Simulation summary

crystal & space group & system & functional & remark & lowest zone-centre optic mode frequency (negative when imaginary) [cm^-1] \\
\hline
Mg4ZnSe5 & #160 & - & PET-OMAD-S (machine-learned potential) & - & 27.39 \\
Zr3Ir & #223 & - & GGA-PBEsol & - & 94.57 \\
Co2Pd5Ni5 & #12 & - & EAM (force field) & - & 103.3 \\
BaGaO3 & #221 & - & LDA & - & 160.8 \\
Ti4PdCu & P4/mmm & - & GGA-PBEsol & - & 88.44 \\
ZrAgSb & #62 & - & r²SCAN & - & 45.81 \\
Ti2Mn2Co2AlGe & #115 & - & r²SCAN & doubtful & 87.83 \\
Ti3TaCo4Al4 & Pmm2 & - & PET-OMat-S (machine-learned potential) & - & 78.98 \\
Ge7Si & #115 & uniaxial strain ε = +2% along [100] & GFN1-xTB (tight binding) & - & 55.83 \\
Cd2Sn2AsSb3 & #5 & - & PET-MAD-S 1.6 (machine-learned potential) & - & 40.27 \\
CIP & #59 & - & PET-OMat-S+D3(BJ) (machine-learned potential) & - & 33.86 \\
RbKNaAuF6 & #216 & - & GGA-PBEsol & - & -73.12 \\
MnOs6Ga6 & #71 & - & PET-OMat-S (machine-learned potential) & doubtful: it relaxed to a cell whose proportions differ from the given one's by over 8% & -61.40 \\
FeNi4 & I4/m & - & r²SCAN & - & 184.1 \\
Cd2Mn2SeTe3 & #156 & - & MACE-MPA-0 (machine-learned potential) & - & 22.96 \\
Li4Co3IrTe8 & #166 & - & SevenNet-l3i5 (machine-learned potential) & - & -124.6 \\
VCo3B2 & P6/mmm & - & PET-OMat-S (machine-learned potential) & - & -49.77 \\
IrSeF & #156 & - & LDA & doubtful: it relaxed to a cell whose proportions differ from the given one's by over 8% & 212.8 \\
TiMo2 & #194 & - & HSE & - & 101.9 \\
RuGaCl6 & #148 & - & SevenNet-l3i5 (machine-learned potential) & - & 79.00 \\
Hg5SnSe4Te2 & Pmm2 & - & PET-MAD-S 1.6 (machine-learned potential) & - & -142.9 \\
PdAuCu2In8 & #139 & - & PET-OMat-S (machine-learned potential) & - & 58.46 \\
Li3LuAs2 & #164 & - & SevenNet-l3i5 (machine-learned potential) & - & 101.7 \\
ZrNbC2 & #164 & - & HSE & - & 101.6 \\
Sc2Y2GaN5 & R-3m & - & PET-OMat-S (machine-learned potential) & - & 58.25 \\
Co6HfGe4 & #187 & - & GGA-PBEsol & - & 75.45 \\
Ta7Ni6 & R-3m & - & PET-OMat-S (machine-learned potential) & - & 69.33 \\
Al3BN2P2 & #156 & - & SevenNet-l3i5 (machine-learned potential) & - & 75.75 \\
Ba2PdSe & #166 & - & LDA & - & 67.14 \\
Ti2CoVSi2 & #160 & - & SevenNet-0 (machine-learned potential) & - & 105.8 \\
Ta4Au & #69 & - & EAM (force field) & doubtful: it relaxed to a cell whose proportions differ from the given one's by over 8% & 29.83 \\
Ca4NiSe6 & #167 & - & PET-OMAD-S (machine-learned potential) & - & 25.98 \\